According to LAK on r²SCAN geometries, an O atom (bonded to 2 In and 1 Zn; 3.34 Å from the defect) at interstitial H (charge -1; as H on metal; nearest metals Zn at 1.7 Å, In at 1.9 Å, Zn at 2.9 Å, In at 2.9 Å and In at 3.4 Å) in low-density amorphous InGaZnO4 (5.53 g/cm³) (remark: such values missed their lab check; a learned potential made the glass; usually not the lowest form at this charge) has a NQCC C_Q for ¹⁷O of 2.01 MHz.

According to r²SCAN+rVV10, trisilylamine adsorbed on amorphous SiO2 with 4.1 Si-CH3 per nm² (coverage 0.69 per nm², intact) (remark: not checked against measurements; one small patch, and a learned potential made the glass) has an E_slab+ads − E_slab − E_ads,free of -0.55 eV.